rev-vdW-DF2 gives the reaction SiH₃CH₃* → CH₃* + SiH₃* on Si-terminated C54-TiSi₂(111) precovered with 4.4 CH₃CH(CH₃)O per nm² (surface cell area 1.36 nm²) (remark: this method missed its lab check on clean surfaces' barriers; the layer has a lower arrangement that the search missed; the surface itself rearranges; counts from the reactant's rearranged layer; the top may be too high, as its layer is in a higher form than the reactant's; the search may have missed a lower arrangement of the layer) a transition-state energy relative to the gas-phase reactant of 1.74 eV.
r²SCAN+rVV10//rev-vdW-DF2 predicts that the surface reaction CH₃OH_ads → CH₂OH_ads + H_ads on Ir(111) with 7.8 × 10¹⁴ cm⁻² of preadsorbed Cl (surface cell area 1.03 nm²) (remark: the same calculation in rev-vdW-DF2 missed its lab check on clean surfaces' barriers; the barrier may be too high, as the path starts above the reactants' lowest state; the layer rearranges into a higher form than its reference, and a lower one may exist; the search may have missed a lower arrangement of the layer) has a transition-state energy relative to the gas-phase reactant of 0.35 eV and a ΔΔE_TS (covered − clean, each vs. gas phase) of 0.50 eV.
rev-vdW-DF2 predicts that the reaction Al(CH3)2Cl* → Al(CH3)2* + Cl* on Al-terminated γ-TiAl(110) precovered with 7.3 Br per nm² (surface cell area 1.37 nm²) (remark: this method missed its lab check on clean surfaces' barriers; the layer has a lower arrangement that the search missed; the surface itself rearranges; may include a further rebuilding of the surface; any barrier to entering the layer is left out) has a transition-state energy relative to the gas-phase reactant of -0.66 eV.
rev-vdW-DF2 gives the reaction HCOOH* → HCOO* + H* on Ru(0001) precovered with 2.9 TMM per nm² (1.02 nm² cell, tmm: trimethylenemethane) (remark: this method missed its lab check on clean surfaces' barriers; the barrier may be too high, as the path starts above the reactants' lowest state; any barrier to entering the layer is left out) a transition-state energy relative to the gas-phase reactant of -0.08 eV.
rev-vdW-DF2 predicts that the decomposition of WO₂Cl₂* to WOCl₂* + O* over silicon-terminated tetragonal WSi₂(112) with preadsorbed hydrogen (7.2 atoms/nm²) (surface cell area 1.24 nm²) (remark: this method missed its lab check on clean surfaces' barriers) has a transition-state energy relative to the gas-phase reactant of -1.72 eV and a ΔΔE_TS (covered − clean, each vs. gas phase) of 0.13 eV.
optB88-vdW//rev-vdW-DF2 predicts that the bond-breaking step CH₃OH* → CH₃O* + hydrogen adatom on molybdenum (321) with a preadsorbed N(CH₃)₂ density of 3.6 nm⁻² (surface cell area 1.11 nm²) (remark: the same calculation in rev-vdW-DF2 missed its lab check on clean surfaces' barriers; any barrier to entering the layer is left out) has a transition-state energy relative to the gas-phase reactant of -0.18 eV.
rev-vdW-DF2 gives the reaction Ru(chd)(CO)3* → Ru(chd)(CO)2* + CO* on Al-terminated RuAl(100) precovered with 1.2 chd per nm² (1.61 nm² cell, chd: 1,3-cyclohexadiene) (remark: this method missed its lab check on clean surfaces' barriers; the saddle has no imaginary mode on a rigid slab; any barrier to entering the layer is left out; DFT didn't follow the whole path) a transition-state energy relative to the gas-phase reactant of -0.43 eV.
rev-vdW-DF2 gives the splitting of surface-bound NbF₅ into adsorbed NbF₄ and one fluorine adatom on the silicon-terminated (101̄2) face of NbSi₂ precovered with 7.8 chlorine atoms per square nanometer (surface cell area 1.53 nm²) (remark: this method missed its lab check on clean surfaces' barriers; the layer has a lower arrangement that the search missed; the surface itself rearranges; counts from the reactant's rearranged layer; any barrier to entering the layer is left out) a transition-state energy relative to the gas-phase reactant of 0.00 eV.
optB88-vdW//rev-vdW-DF2 predicts that the splitting of surface-bound SiH₂Cl₂ into adsorbed SiH₂Cl and one chlorine adatom on the silicon-terminated (110) face of Mo₃Si precovered with 5.9 iodine atoms per square nanometer (surface cell area 1.35 nm²) (remark: the same calculation in rev-vdW-DF2 missed its lab check on clean surfaces' barriers; the saddle has no imaginary mode on a rigid slab; the layer rearranges into a higher form than its reference, and a lower one may exist; any barrier to entering the layer is left out; DFT didn't follow the whole path) has a transition-state energy relative to the gas-phase reactant of 1.59 eV.
r²SCAN+rVV10//rev-vdW-DF2 predicts that the (CH₃)₂NNH₂* → N(CH₃)₂* + NH₂* step on acac-precovered Rh(111) (1.9 acac nm⁻²) (1.57 nm² cell, acac: acetylacetonate) (remark: the same calculation in rev-vdW-DF2 missed its lab check on clean surfaces' barriers; any barrier to entering the layer is left out; the slab's lower magnetic state isn't used) has a transition-state energy relative to the gas-phase reactant of -1.34 eV.
rev-vdW-DF2 predicts that the reaction NiCp2* → Ni(cyclo[CCHCHCHCH])(Cp)* + H* on Ni/Si-terminated NiSi(111) precovered with 3.9 I per nm² (surface cell area 1.54 nm²) (remark: this method missed its lab check on clean surfaces' barriers; any barrier to entering the layer is left out) has a transition-state energy relative to the gas-phase reactant of -0.46 eV.
RPBE//rev-vdW-DF2 predicts that the reaction Co(iPr-dad)2* → Co(iPr-dad)* + iPr-dad* on Co/Si-terminated CoSi(100) precovered with 5.1 Cl per nm² (1.56 nm² cell, iPr-dad: 1,4-diisopropyl-1,4-diazabutadiene) (remark: the barrier may be far too high, as the path may not begin at the reactant's lowest pose; the surface itself rearranges; the layer rearranges into a higher form than its reference, and a lower one may exist; a lower path may have been missed; DFT didn't follow the whole path) has a transition-state energy relative to the gas-phase reactant of 4.01 eV.